{"formula": "Sr3Mg2Al4", "sg": "No. 12", "xc": "GGA-PBEsol", "shortest interatomic distance d_min [Å]": 2.724}
{"formula": "BaTiS4", "sg": "No. 15", "xc": "HSE", "shortest interatomic distance d_min [Å]": 2.066}
{"formula": "In2V2O7", "sg": "No. 12", "xc": "GGA-PBEsol", "shortest interatomic distance d_min [Å]": 1.751}
{"formula": "Mg3PdZn", "sg": "C2/m", "xc": "r²SCAN", "shortest interatomic distance d_min [Å]": 2.619}
{"formula": "LaRuSi2", "sg": "No. 11", "xc": "r²SCAN", "shortest interatomic distance d_min [Å]": 2.386}
{"formula": "Zr5NbC6", "sg": "No. 12", "xc": "r²SCAN", "shortest interatomic distance d_min [Å]": 2.290}
{"formula": "La6Te3SeS2", "sg": "No. 12", "xc": "r²SCAN", "shortest interatomic distance d_min [Å]": 2.938}
{"formula": "Au3Sn2Sb2", "sg": "C2/m", "xc": "GGA-PBEsol", "shortest interatomic distance d_min [Å]": 2.708}